Calculated properties

trigonal NbWSe3Te (No. 156)
functional: rev-vdW-DF2
density of states within about 0.2 eV of the Fermi level: 0.543 states/eV per atom

hexagonal HfMoN2 (No. 187), +1.6% [1-100] uniaxial strain
functional: DFT-r2SCAN
density of states within about 0.2 eV of the Fermi level: 0.412 states/eV per atom

W2MoGeSi5 (Cm), -0.75% biaxial strain in the (001) plane
functional: DFT-PBE
remark: doubtful
density of states within about 0.2 eV of the Fermi level: 0.106 states/eV per atom

In2AsN (P-4m2), -2% biaxial strain in the (001) plane
functional: r²SCAN+rVV10
remark: doubtful
density of states within about 0.2 eV of the Fermi level: 0.137 states/eV per atom

rhombohedral Si5C3Ge2 (No. 160), +1% isotropic strain within the (0001) plane
functional: DFT-PBEsol
density of states within about 0.2 eV of the Fermi level: 0.221 states/eV per atom

tetragonal BaTaPO2 (No. 123)
functional: DFT-r2SCAN
density of states within about 0.2 eV of the Fermi level: 0.160 states/eV per atom
shear modulus (Hill average): 86.36 GPa
Young's modulus (Hill average): 215.8 GPa
elastic constant C11: 279.0 GPa
elastic constant C12: 143.2 GPa
elastic constant C13: 46.87 GPa

cubic YB6 (No. 221)
functional: DFT-PBEsol
density of states within about 0.2 eV of the Fermi level: 0.121 states/eV per atom
shear modulus (Hill average): 80.05 GPa
Young's modulus (Hill average): 208.8 GPa
elastic constant C11: 472.1 GPa
elastic constant C12: 30.79 GPa
elastic constant C44: 34.03 GPa
experiment: Young's modulus = 383 GPa

HgCdSeTe (P4/mmm)
functional: DFT (LDA)
density of states within about 0.2 eV of the Fermi level: 0.373 states/eV per atom
shear modulus (Hill average): 28.11 GPa
Young's modulus (Hill average): 74.33 GPa
elastic constant C11: 106.5 GPa
elastic constant C12: 62.51 GPa
elastic constant C13: 42.16 GPa

monoclinic GeSi3C4 (No. 8)
functional: DFT-r2SCAN
density of states within about 0.2 eV of the Fermi level: 0.148 states/eV per atom

cubic ZrSi (No. 225)
functional: DFT (LDA)
density of states within about 0.2 eV of the Fermi level: 0.244 states/eV per atom
mean Fermi velocity: 4.581 10⁵ m/s
shear modulus (Hill average): 51.06 GPa
Young's modulus (Hill average): 135.1 GPa
elastic constant C11: 306.8 GPa
elastic constant C12: 37.06 GPa

tetragonal Li2NbSe2 (No. 115), +1.6% isotropic strain within the (001) plane
functional: rSCAN
density of states within about 0.2 eV of the Fermi level: 0.739 states/eV per atom
energy relative to the unstrained cell: 2.252 meV/atom
mean in-plane stress, positive in tension: 0.989 GPa

tetragonal K2CoNiF6 (No. 123)
functional: DFT-r2SCAN
remark: doubtful: a missing or small moment may come from starting with too little spin, or none
density of states within about 0.2 eV of the Fermi level: 0.409 states/eV per atom

rock-salt YSe (No. 225), -3% biaxial strain in (001), no Poisson relaxation
functional: DFT-PBEsol
density of states within about 0.2 eV of the Fermi level: 0.449 states/eV per atom
mean Fermi velocity: 8.964 10⁵ m/s
energy relative to the unstrained cell: 35.82 meV/atom
mean in-plane stress, positive in tension: -8.867 GPa

TaNb3N4 (Pmm2), -0.5% biaxial strain in the (001) plane
functional: AM05
density of states within about 0.2 eV of the Fermi level: 0.194 states/eV per atom

tetragonal TaNbRu2 (No. 123)
functional: DFT-r2SCAN
density of states within about 0.2 eV of the Fermi level: 0.823 states/eV per atom

SnWSe4, sheet
functional: DFT-PBEsol
density of states within about 0.2 eV of the Fermi level: 0.272 states/eV per atom

hexagonal Ti9Nb (No. 187), -1.5% [0001] uniaxial strain
functional: DFT-PBEsol
density of states within about 0.2 eV of the Fermi level: 1.257 states/eV per atom
energy relative to the unstrained cell: 2.100 meV/atom
uniaxial stress, positive in tension: -2.259 GPa

TaCoAl (Cmmm)
functional: DFT (LDA)
density of states within about 0.2 eV of the Fermi level: 0.796 states/eV per atom

monoclinic SnPtTe4 (No. 10), -3% isotropic strain within the (010) plane
functional: DFT-PBEsol
remark: doubtful
density of states within about 0.2 eV of the Fermi level: 0.413 states/eV per atom

In6GeS (P-6m2)
functional: DFT-PBEsol
density of states within about 0.2 eV of the Fermi level: 0.423 states/eV per atom

Ti4IrCu3 (P4/mmm)
functional: DFT-PBEsol
density of states within about 0.2 eV of the Fermi level: 1.168 states/eV per atom

BaSrTi2Se6 (P4/mmm), at 8 GPa
functional: revPBE
remark: doubtful
density of states within about 0.2 eV of the Fermi level: 0.288 states/eV per atom

cubic HfCo2 (No. 227), under 12 GPa
functional: DFT-PBE
density of states within about 0.2 eV of the Fermi level: 1.324 states/eV per atom

SrPdGa3 (Cmcm), +3% uniaxial strain along [100], other dimensions held
functional: DFT (LDA)
density of states within about 0.2 eV of the Fermi level: 0.321 states/eV per atom

rhombohedral Ti4NbN5 (No. 166), -0.8% [0001] uniaxial strain
functional: DFT-PBEsol
density of states within about 0.2 eV of the Fermi level: 0.431 states/eV per atom
energy relative to the unstrained cell: 0.733 meV/atom
uniaxial stress, positive in tension: -2.890 GPa

cubic MnZn (No. 221)
functional: DFT (LDA)
density of states within about 0.2 eV of the Fermi level: 0.656 states/eV per atom
spin polarisation near the Fermi level: -58.57 %
largest spin moment on one atom: 2.612 μB
experiment: Mn0.50Zn0.50 (alloy, β1, CsCl type, Pm-3m): ordered moment = 3.4 μB (for Mn, canted, total Mn moment, neutron diffraction)

orthorhombic Ag4Cu3Al (No. 25), +3% biaxial strain in (100), no Poisson relaxation
functional: DFT-PBEsol
density of states within about 0.2 eV of the Fermi level: 0.302 states/eV per atom
energy relative to the unstrained cell: 20.58 meV/atom
mean in-plane stress, positive in tension: 7.231 GPa

cubic In (No. 221)
functional: DFT-PBE
density of states within about 0.2 eV of the Fermi level: 0.567 states/eV per atom

PdAuBi8 (C222), -1% biaxial strain in the (100) plane
functional: DFT-PBEsol
density of states within about 0.2 eV of the Fermi level: 0.579 states/eV per atom
energy relative to the unstrained cell: 1.431 meV/atom
mean in-plane stress, positive in tension: -0.812 GPa

RuH3 (R-3c)
functional: DFT (LDA)
density of states within about 0.2 eV of the Fermi level: 0.538 states/eV per atom
largest spin moment on one atom: 0.000 μB

TiMoN2 (P-6m2)
functional: WC
density of states within about 0.2 eV of the Fermi level: 0.599 states/eV per atom
mean Fermi velocity: 2.574 10⁵ m/s

trigonal CSi3 (No. 156), +1% isotropic strain within the (0001) plane
functional: r²SCAN+rVV10
density of states within about 0.2 eV of the Fermi level: 0.138 states/eV per atom